compound & symmetry & case & theory & remark & highest zone-center phonon [cm-1] \\
\hline
Ga$_4$PAs$_3$ & Amm2 & +1.5% biaxial strain parallel to (001) & PET-OMat-S (machine-learned potential) & without LO-TO splitting & 315 \\
Pt$_3$Cs$_2$S$_2$Se$_2$ & Fmm2 & - & SevenNet-l3i5 (machine-learned potential) & without LO-TO splitting & 305 \\